Calculated properties

Q: What does hybrid DFT (HSE06) give for Mg2ZnV2O8 in P21?
A: The magnetization M is 0.0 Bohr magnetons per atom.

Q: What does DFT (r2SCAN) give for tetragonal Nb<sub>4</sub>CN<sub>2</sub> in I4/mmm?
A: The magnetization M is 0.0 Bohr magnetons per atom.

Q: What does r²SCAN+rVV10 give for Zn4SbPI2 in I-42m?
A: The magnetization M is 0.0 Bohr magnetons per atom.

Q: What does DFT (r2SCAN) give for SrLa3Te4 in Pm-3m?
A: The magnetization M is 0.0 Bohr magnetons per atom.

Task: estimate the optB86b-vdW result for orthorhombic AuNa<sub>4</sub>O in Cmcm.
Answer: magnetization M 0.0 Bohr magnetons per atom

Q: What does r²SCAN+rVV10 give for Na2CaTe in I4/mmm?
A: The magnetization M is 0.0 Bohr magnetons per atom.

Task: estimate the r²SCAN+rVV10 result for Ge4Te3Se in P2/c.
Answer: magnetization M 0.0 Bohr magnetons per atom

Q: What does DFT (r2SCAN) give for SmAl₂C₂ in P-3m1 (remark: 4f moments left out)?
A: The magnetization M is 0.0 Bohr magnetons per atom.

Task: estimate the DFT (r2SCAN) result for beta-TeO<sub>3</sub>.
Answer: magnetization M 0.0 Bohr magnetons per atom

Task: estimate the DFT (r2SCAN) result for trigonal PdKCsC<sub>2</sub> in P3m1.
Answer: magnetization M 0.0 Bohr magnetons per atom

Task: estimate the HSE06+D3 result for orthorhombic SiBS<sub>3</sub> in Cmc2<sub>1</sub>.
Answer: magnetization M 0.0 Bohr magnetons per atom

Q: What does DFT (r2SCAN) give for tetragonal Zr<sub>4</sub>Hf<sub>8</sub>MgLi<sub>3</sub>N<sub>16</sub> in I4/mmm?
A: The magnetization M is 0.0 Bohr magnetons per atom.

Q: What does r²SCAN+rVV10 give for tetragonal Bi<sub>2</sub>Hg<sub>2</sub>CaSrNa<sub>2</sub> in I-42d?
A: The magnetization M is 0.0 Bohr magnetons per atom.

Q: What does DFT (r2SCAN) give for cubic Zr<sub>3</sub>Tm in Pm-3m (remark: 4f moments left out)?
A: The magnetization M is 0.0 Bohr magnetons per atom.

Task: estimate the DFT (r2SCAN) result for Na3Pd in Pnma.
Answer: magnetization M 0.0 Bohr magnetons per atom

Task: estimate the DFT (r2SCAN) result for monoclinic Au<sub>7</sub>Pd<sub>5</sub> in C2/m.
Answer: magnetization M 0.0 Bohr magnetons per atom